According to ωB97M-V//ωB97X-D3(BJ), gaseous Ti(OiPr)2⁺ (cation of: diisopropoxotitanium) has a ground-state multiplicity of 2. At the ωB97M-V//ωB97X-D3(BJ) level, gaseous CrS2⁻ (anion of: chromium disulfide) (remark: spin-contaminated) shows a ground-state multiplicity of 4. At the ωB97M-V//ωB97X-D3(BJ) level, gaseous MoOCl(NEtMe)⁺ (cation of: chloro(ethylmethylamido)oxomolybdenum) shows a ground-state multiplicity of 2. According to ωB97M-V//ωB97X-D3(BJ), gaseous Ir(CO)(PMe3)⁻ (anion of: carbonyl(trimethylphosphine)iridium) has a ground-state multiplicity of 1. According to ωB97M-V//ωB97X-D3(BJ), gaseous iPrCp⁺ (rearranged, cation of: isopropylcyclopentadienyl radical) has a ground-state multiplicity of 1. According to ωB97M-V//PBE0-D3(BJ), gaseous Ru(CO)4(N2) has a spin multiplicity of the ground state of 1. At the ωB97M-V//ωB97X-D3(BJ) level, gaseous CoCl2(NH2) (name: amidodichlorocobalt) shows a ground-state multiplicity of 5. According to ωB97M-V//PBE0-D3(BJ), gaseous MoBr5 has a spin multiplicity of the ground state of 2.